DFT results

## LiAg3 in P63/mmc, (10-11) surface, 10.1 Å film
DFT-PBE results
total DOS at the Fermi energy: 0.265 states/eV per atom

## CoNiB$_{2}$ in Pmn2$_{1}$, orthorhombic
RPBE results
total DOS at the Fermi energy: 0.432 states/eV per atom

## fluorite-type nickel disilicide, (111) facet, 12.4 Å thick layer
DFT (LDA) results
total DOS at the Fermi energy: 0.331 states/eV per atom

## β-tin-type InSb in I-4m2, (100) surface, 14.9 Å film
DFT-PBE results
total DOS at the Fermi energy: 0.529 states/eV per atom

## bcc tungsten, (111) facet, 4.6 Å thick layer
DFT-PBE results
remark: doubtful
total DOS at the Fermi energy: 0.613 states/eV per atom

## PtNiGeSi in Pmn2$_{1}$, orthorhombic, (010) facet, 10.8 Å thick layer
DFT (r2SCAN) results
total DOS at the Fermi energy: 0.325 states/eV per atom

## PdAg$_{2}$, (001) surface slab, approx. thickness: 9 Å, orientation: {110} (parent cubic basis), substitution: Cu for outermost Ag
DFT-PBE results
total DOS at the Fermi energy: 0.323 states/eV per atom

## CoPdSi$_{2}$ in P2$_{1}$, monoclinic, (001) facet, 9.2 Å thick layer
DFT (r2SCAN) results
total DOS at the Fermi energy: 0.603 states/eV per atom

## gallium(III) selenide (Ga$_{2}$Se$_{3}$) in R$\bar{3}$c, rhombohedral
DFT-PBEsol results
total DOS at the Fermi energy: 0.016 states/eV per atom

## Ge$_{3}$C in R3m, rhombohedral
DFT-PBE results
total DOS at the Fermi energy: 0.135 states/eV per atom

## indium (In) in Im$\bar{3}$m, cubic, (111) facet, 8.8 Å thick layer
DFT (LDA) results
remark: doubtful
total DOS at the Fermi energy: 0.319 states/eV per atom

## fluorite-type CoSi2 in Fm-3m, (111) surface, 12.4 Å film
DFT (r2SCAN) results
total DOS at the Fermi energy: 0.540 states/eV per atom

## tantalum disilicide (TaSi$_{2}$), (001) surface slab, approx. thickness 8 Å, Al instead of the outermost Si
PBE+SOC results
total DOS at the Fermi energy: 0.283 states/eV per atom

## TiSi2 in Immm, (010) surface, 5.1 Å film
DFT-PBEsol results
total DOS at the Fermi energy: 0.850 states/eV per atom

## TaSnSe4 in P2/m
PBE+D3(BJ) results
total DOS at the Fermi energy: 0.490 states/eV per atom